Computed values

## RaSnO3 (space group Pm-3m)
HSE06 hybrid DFT results
remark: doubtful: it includes the strain energy of another functional's geometry
E_f: -2.14 eV/atom

## Nb6VAl (space group #65)
HSE06 hybrid DFT results
E_f: -0.10 eV/atom

## CdAl2S4 (space group #111)
HSE06 hybrid DFT results
E_f: -1.10 eV/atom

## Ti6BAs2 (space group P-62m)
DFT-LDA results
E_f: -0.90 eV/atom

## SrCu2Al9 (space group #191)
PET-OMat-S (machine-learned potential) results
E_f: -0.12 eV/atom

## Zr4HfRu (space group #123)
HSE06 hybrid DFT results
E_f: -0.22 eV/atom

## Au2Cu2SnSb (space group #107)
HSE06 hybrid DFT results
E_f: -0.08 eV/atom

## Zr2AgAl3 (space group #166)
r²SCAN+SOC results
E_f: -0.50 eV/atom

## InGa2As3 (space group #186)
DFT-LDA results
E_f: -0.25 eV/atom

## Zn3Hg3Se5Te (space group P3m1)
DFT (PBEsol) results
E_f: -0.37 eV/atom

## MoAl (space group #221)
r2SCAN meta-GGA results
E_f: 0.11 eV/atom

## Ru2Ge (space group #71)
OFR2 results
E_f: 0.09 eV/atom

## Ag7P (space group #225)
BLYP results
E_f: 0.14 eV/atom

## ordered Hg0.8Zn0.2S0.6Se0.4 (space group #160)
DFT (PBEsol) results
E_f: -0.29 eV/atom

## AgBS2 (space group #15)
r²SCAN+rVV10 results
remark: doubtful: it includes the strain energy of another functional's geometry
E_f: -0.35 eV/atom

## BaAu2 (space group #191)
DFT (PBEsol) results
E_f: -0.68 eV/atom

## SnSi6C (space group Cm)
r2SCAN meta-GGA results
E_f: 0.22 eV/atom

## La2S2Se (space group #71)
DFT (PBEsol) results
E_f: -2.08 eV/atom

## BaSrSi4 (space group Immm)
r²SCAN+D3(BJ)+SOC results
E_f: -0.40 eV/atom

## Pd2SiGeS8 (space group P-1)
PET-OMAD-S+D3(BJ) (machine-learned potential) results
E_f: -0.52 eV/atom

## ordered Sc0.25Ga0.5Al0.25N (space group #10)
DFT-LDA results
remark: doubtful: it includes the strain energy of another functional's geometry
E_f: -1.29 eV/atom

## LaPt2CuSi2 (space group #164)
HSE06 hybrid DFT results
remark: doubtful: it includes the strain energy of another functional's geometry
E_f: -0.95 eV/atom

## CoNiCd2 (space group #123)
HSE06 hybrid DFT results
E_f: 0.42 eV/atom

## Ti2ZnGa (space group #123)
PET-MAD-S 1.6 (machine-learned potential) results
E_f: -0.42 eV/atom

## Al4SeS3Cl4 (space group #1)
MACE-MPA-0+D3(BJ) (machine-learned potential) results
E_f: -1.37 eV/atom

## ordered Cd0.75Hg0.25S0.75Se0.25 (space group #6)
DFT (PBEsol) results
E_f: -0.52 eV/atom

## ordered CdS0.25Se0.5Te0.25 (space group #160)
PET-MAD-S 1.6 (machine-learned potential) results
E_f: -0.60 eV/atom

## Cu2CrAlO4 (space group #12)
mBEEF results
remark: doubtful: it includes the strain energy of another functional's geometry
E_f: -2.02 eV/atom

## Ba3Zn2As4 (space group #12)
MACE-MPA-0 (machine-learned potential) results
E_f: -0.85 eV/atom

## SrMoS4 (space group #88)
r²SCAN+D3(BJ)-ATM results
E_f: -1.20 eV/atom

## BaNi3Ag2 (space group P6/mmm)
DFT-LDA results
remark: doubtful: it includes the strain energy of another functional's geometry
E_f: 0.14 eV/atom

## ordered Ge0.6875Sn0.3125 (space group #156)
PET-MAD-S 1.6 (machine-learned potential) results
E_f: 0.09 eV/atom